DFT results

Q: What does PBEsol ΔSCF on r²SCAN+rVV10 geometries give for a surface Ru atom (bonded to H and 9 Ru; 1.2 Å below the adsorbate-free surface's top heavy atom) beside reacted ZnEt2 (split into C2H5Zn (on Ru) and C2H5 (on Ru)) on Ru(0001) with a quarter monolayer of atomic oxygen adsorbed at hcp hollows in a (2×2) arrangement (surface coverage 0.57 nm⁻²) (remark: its lab check passed, but had no case like this; other products may be lower)?
A: The Ru 3d5/2 core-level binding energy relative to EF (calibrated against one experimental peak) is 279.59 eV and the Ru 3d5/2 binding energy shift relative to the substrate peak is -0.41 eV.

Task: estimate the r²SCAN ΔSCF on r²SCAN+rVV10 geometries result for a Ru atom (in a molecule with no bond to the surface; bonded to 7 C) of intact adsorbed tricarbonyl(1,3-cyclohexadiene)ruthenium on hydroxyl-terminated α-Al2O3(0001) at a bridging OH coverage of 15.3 nm⁻² (surface coverage 0.73 nm⁻²) (remark: its lab check passed, but had no case like this; its calibration, in a metal, may not carry over; less sure for a transition metal in a compound).
Answer: Ru 3d5/2 core-level binding energy (CLBE, from the surface's pre-adsorption vacuum level, aligned to one measured peak) 286.56 eV